First-principles data

When W2NbAl (P42/mmc) is calculated with PET-OMAD-S (machine-learned potential), the heat of formation is -0.1 eV/atom.

When NiSn (Cmcm) is calculated with r²SCAN, the heat of formation is -0.1 eV/atom. As measured, NiSn (phase not stated) has a formation enthalpy of -62.7 kJ/mol (298 K).

We ran HISS on Pt3In (Cmmm) and found that its calculated bandgap energy is 0.0 eV. In experiments on Pt3In (Cu3Au type, Pm-3m), the band gap is 0 eV (a metal, no gap).

When Heusler HfPd2Sn (Fm-3m) (+1.6% biaxial strain in the (001) plane) is calculated with PBEsol, the density of states within about 0.2 eV of the Fermi energy is 0.394 states/eV per atom, the ⟨vF⟩ is 5.147 10⁵ m/s, the strain energy is -0.945 meV per atom and the half-trace of the in-plane stress tensor (compression negative) is -0.370 GPa.